First-principles data

formula & space group & case & theory & remark & result \\
\hline
CoPd & - & (10-10) slab, about 9 Å thick ({211} on the underlying cubic axes) & TM & - & density of states within about 0.2 eV of the Fermi level 1.187 states/eV per atom; spin polarisation near the Fermi level -56.60 %; largest spin moment on one atom 1.983 μB \\
SrPdSb & P-6m2 & (11-20) surface, 6.8 Å film & DFT-HSE06 & - & density of states within about 0.2 eV of the Fermi level 0.679 states/eV per atom \\
Cr5Co & Cmmm & - & DFT-PBEsol & doubtful & density of states within about 0.2 eV of the Fermi level 0.768 states/eV per atom; spin polarisation near the Fermi level 41.65 %; shear modulus (Hill average) 126.1 GPa; Young's modulus (Hill average) 322.6 GPa; largest spin moment on one atom 1.132 μB; Poisson's ratio (Hill average) 0.280 \\
Fe₃Ni₇ & C2/m & - & DFT-PBEsol & - & density of states within about 0.2 eV of the Fermi level 0.845 states/eV per atom; spin polarisation near the Fermi level -61.36 %; shear modulus (Hill average) 105.1 GPa; Young's modulus (Hill average) 272.1 GPa; largest spin moment on one atom 2.828 μB; Poisson's ratio (Hill average) 0.294 \\